Computed values

zinc sulfide in F-43m, No. 216, Br_S at the (111) intrinsic stacking fault, charge +1 by r2SCAN (remark: not checked against measurements) → dopant segregation energy at the site closest to the fault plane, taken from the side of the polar fault with the lower dopant energy, negative values meaning segregation is favored -0.001 eV, dopant segregation energy at the most favorable site near the fault, taken from the side of the polar fault with the lower dopant energy, negative values meaning segregation is favored -0.012 eV
Co/Si-terminated CoSi2(110) with one Co atom 1.9 Å below the surface replaced by Ta, Ta relaxes off the site by r²SCAN+rVV10 on rescaled rev-vdW-DF2 geometries (remark: the same calculation in rev-vdW-DF2 missed its lab check on pure metals; metastable, as the impurity lies lower away from the site; reference state: metastable, as the impurity lies lower away from the site) → E_seg (vs. equivalent site 3.8 Å deep, negative when this site is preferred) -0.83 eV
Ni-terminated δ-Ni2Si(100) with Nb substituted for one Si atom 3.1 Å below the surface, axes b < a < c by BEEF-vdW on rescaled rev-vdW-DF2 geometries (remark: the same calculation in rev-vdW-DF2 missed its lab check on pure metals; reference state: metastable, as a structure with a displaced host atom lies lower) → E_seg (vs. equivalent site 3.5 Å deep, negative when this site is preferred) -0.07 eV
one phosphorus atom incorporated on the silicon sublattice of ScSi at 0.4 Å below the scandium-terminated (010) face, axes c < a < b by r²SCAN+rVV10 on rescaled rev-vdW-DF2 geometries (remark: the same calculation in rev-vdW-DF2 missed its lab check on pure metals; reference state: run without spin, though it may be magnetic) → E_seg (vs. equivalent site 5.4 Å deep, negative when this site is preferred) 0.14 eV